Calculated properties

| compound | symmetry | case | functional | remark | result |
|---|---|---|---|---|---|
| Pd3Ag13 | Amm2, orthorhombic | Li_Pd center (next to 11 Ag and 1 Pd), 1/6 substitution | DFT-PBEsol | - | DOS near EF (about ±0.4 eV) 0.266 states/eV per atom |
| Hf3SiN | - | (110) thin film, thickness ≈ 10 Å, indices referred to the ordered cell, Ti substituted for the outermost Hf | DFT-PBEsol | - | DOS near EF (about ±0.2 eV) 0.698 states/eV per atom; DOS spin polarization near EF -3.54 %; maximum site-projected spin moment 0.029 μ_B |
| SrAg5Se4 | Immm, orthorhombic | neutral V_Ag center (4-fold site), relative to the pure elements, supercell of 30 atoms | DFT-HSE06 | doubtful: it includes the strain energy of another functional's geometry | E_f 0.93 eV |
| AlB2-type BaGa2 | - | neutral H_i center, periodic cell with 24 atoms | DFT-r2SCAN | - | maximum change in position of a host atom 0.130 Å |
| K2Cu3Ge5O14 | P-1, triclinic | In_Ge center (site 3 of 3), 1/5 substitution | DFT-r2SCAN | - | cell spin magnetic moment 2 μ_B; maximum site-projected spin moment 0.643 μ_B |
| PtAu3(110) | Pmmm, orthorhombic | film thickness 4.6 Å | DFT-PBEsol | - | surface energy per unit area 1.24 J/m^2 |
| La3Ru | Pnma, orthorhombic | Fe_Ru center, 1/8 substitution | DFT-HSE06 | - | ΔE_sub 2.70 eV |
| Sc5NiAg4(110) | P4/mmm, tetragonal | film thickness 4.6 Å | DFT-HSE06 | doubtful: it includes the strain energy of another functional's geometry | surface energy per unit area 1.17 J/m^2 |
| ScHf2ZrN4 | P2/m, monoclinic | C_N center (next to 3 Hf, 1 Sc and 2 Zr), 1/16 substitution | DFT-r2SCAN | - | unit cell dimension a 5.560 Å; unit-cell edge length b 3.209 Å; c-axis lattice parameter 5.567 Å; doped-site bond distance d_avg, averaged over the 6 nearest neighbours 2.253 Å; lattice volume change on a per-atom basis 0.589 % |
| Ir4Co5(110) | I4/mmm, tetragonal | film thickness 11.0 Å | optPBE-vdW | - | vacuum work function 5.23 eV |
| CsPb2F5 | I4/mmm, tetragonal | neutral V_Pb center, periodic cell with 32 atoms | BLYP | doubtful | computed widest DOS gap near the Fermi level EF 2.050 eV |
| Sc6Te3S2 | C2, monoclinic | - | DFT-r2SCAN | - | ΘD (elastic) 297.8 K |
| BiGaO3(001) | P2_1/c, monoclinic | film thickness 11.3 Å | DFT-PBEsol | - | electron affinity 2.84 eV |
| K2AlH5 | P4/mmm | Sn substituting for Al, 1 in 4 | DFT-r2SCAN | - | unit cell dimension a 5.920 Å; c-axis lattice parameter 3.721 Å; doped-site bond distance d_avg, averaged over the 6 nearest neighbours 1.961 Å; lattice volume change on a per-atom basis 5.855 % |
| LuSi2NbO8 | I-4, tetragonal | Al_Si center (site 2 of 2), 1/8 substitution | DFT-PBEsol | - | ΔE_sub 2.01 eV |
| ICl | Cm, monoclinic | Br_Cl center (2-fold site), 1/16 substitution | vdW-DF-cx | doubtful: it includes the strain energy of another functional's geometry | ΔE_sub 0.05 eV |
| CrAsSe | Pca2_1, orthorhombic | - | DFT-r2SCAN | - | maximum site-projected spin moment 3.071 μ_B |
| BaCa2Mg2Sn2(10-11) | R-3m, rhombohedral | film thickness 13.0 Å | DFT-HSE06 | - | DOS near EF (about ±0.2 eV) 0.393 states/eV per atom |
| theta-TaN | P-6m2 | H substituting for N, 25% H | r²SCAN+SOC | - | DOS near EF (about ±0.4 eV) 0.300 states/eV per atom |
| ScPt4Au | F-43m, cubic | - | DFT-HSE06 | - | computed bandgap energy 0.00 eV |
| Ta2CSeS | P2/m | - | OFR2 | doubtful: it includes the strain energy of another functional's geometry | E_form -0.97 eV per atom |
| Mg2Sn5 | P4/mbm | Pb substituting for Sn (site 1 of 2), 5% Pb | HSE12 | doubtful | DOS near EF (about ±0.4 eV) 0.391 states/eV per atom |
| hexagonal La2O3 | P-3m1 | (10-11) surface, 11.8 Å film | DFT-PBEsol | - | surface energy per unit area 1.25 J/m^2 |
| NbCo2Cu | Fm-3m | - | DFT (LDA) | - | DOS near EF (about ±0.4 eV) 0.623 states/eV per atom |